Crystal	Space group	Case	Theory	Result
CrZrCN	Cm	-	PBEsol	density of states within about 0.4 eV of the Fermi energy 0.282 states/eV per atom; largest local spin magnetic moment μ_spin 1.990 μ_B
SBr	Aea2	-	rev-vdW-DF2	calculated smallest direct gap 1.815 eV
ZrO2	P42/nmc	at 1.5 GPa	PBEsol	ΔV/V0 -0.787 %
ScSbTe3	-	atomically thin sheet	RPBE	VBM depth below vacuum 5.1 eV